First-principles data

According to one-shot HSE06 on r²SCAN+rVV10 orbitals and geometries, a free-standing (001) film of 6 cation layers cut from monoclinic (P21/c) ZrO2 (2×1 cell, bare, doped with 1 La for Zr and 1 interstitial H per 54 Å² cell, dopants in the middle layers) (remark: not checked against measurements; the k-mesh can miss a band edge) has an ionisation energy on the higher-vacuum-level side of 8.88 eV, an IP (surface with the lower vacuum level) of 8.71 eV, an electron affinity (E$_{vac}$ − E$_C$), higher-E$_{vac}$ face of 3.48 eV, an electron affinity χ at the face with the lower vacuum level of 3.32 eV and a calculated VBM–CBM gap (counting any surface states) of 5.40 eV.

According to HSE06 on r²SCAN geometries, a Zn atom (bonded to 4 O; 2.54 Å from the defect) at interstitial H (charge +1; as a hydroxyl; nearest metals Ga at 2.4 Å, Zn at 2.5 Å, Zn at 2.6 Å, Ga at 2.7 Å and Ga at 3.0 Å) in amorphous Ga-Zn oxide (Ga:Zn = 2:1) (remark: such values missed their lab check; a learned potential made the glass; includes a lasting rearrangement of the glass) has a zinc-67 quadrupolar coupling C_Q of 22.2 MHz.

According to BEEF-vdW on rescaled rev-vdW-DF2 geometries, an adsorbed B atom on the Ir(100) surface (1.7 B atoms/nm², most stable site) (remark: the same calculation in rev-vdW-DF2 missed its lab check on pure metals; the real surface reconstructs, unlike this one) has an E$_{ads}$(B) vs. BH$_3$(g) − 3/2 H$_2$(g) (exothermic if < 0) of -2.22 eV.

According to r²SCAN on r²SCAN+rVV10 geometries, intact adsorbed MoO2Cl2 on beta-Ga$_2$O$_3$ (010) (clean surface) (coverage 0.73 per nm²) (remark: the surface is metastable, as it has a lower form; at best metastable, as a reacted form is lower) has a change in vacuum level on adsorption (after minus before) of 0.41 eV.

According to collision theory for hard spheres 5 Å across, the gas-phase oxidative addition MoHCp(CO)2 + HCl → MoH2CpCl(CO)2 (remark: not checked against measurements; no saddle was found, and the real rate may be far lower; may be far slower at low pressure) has an upper-bound log₁₀[k$_∞$(100 °C)/(cm³ molec⁻¹ s⁻¹)] of -9.4, an upper-bound log₁₀[k$_∞$(200 °C)/(cm³ molec⁻¹ s⁻¹)] of -9.4, an upper-bound log₁₀[k$_∞$(300 °C)/(cm³ molec⁻¹ s⁻¹)] of -9.3 and an upper-bound log₁₀[k$_∞$(400 °C)/(cm³ molec⁻¹ s⁻¹)] of -9.3.

At the rev-vdW-DF2//r²SCAN+rVV10 level, the etch step *Ga + *AsH2 + HF(g) → *Ga-F + AsH3(g) (HF turning AsH2 into AsH3, with its F going to Ga; once the site has reacted with 2 HF) on bare In0.5Ga0.5As(110) (1.46 nm² cell) (remark: not checked against measurements; other bonds change too; the alloy is an ordered stand-in) shows a ΔE$_{rxn}$ (separated reactants → separated products, best site found) of 0.16 eV.

According to DFT-PBEsol, polar orthorhombic HfO$_2$ (space group 29) with cation-site Sc at 12.5% and compensating O vacancies on 3.12% of the O sublattice ((001) film at +2% biaxial strain, one quasi-random Hf28Sc4O62 cell, uniform polarization reversal with the polar and spacer layers swapping roles) (remark: not checked against measurements) has an energy barrier for polarization reversal of 28.3 meV per formula unit, an end-point energy difference of the switching path (final minus initial) at fixed dopant arrangement of 24.2 meV per formula unit and a c-axis spontaneous polarization, half the polarization change on switching of 44.3 μC cm⁻².

At the LAK on r²SCAN geometries level, an O atom (bonded to 3 In; 2.54 Å from the defect) at an O vacancy holding two H (charge 0; as two H on metals; the missing O was bonded to 1 In, 1 Ga and 1 Zn; nearest metals Ga at 1.8 Å, Zn at 1.9 Å, In at 2.2 Å, Ga at 3.2 Å and Ga at 3.5 Å) in amorphous oxide with a metal composition of In:Ga:Zn = 3:2:1 (remark: such values missed their lab check; a learned potential made the glass) shows a ¹⁷O C_Q of 5.32 MHz.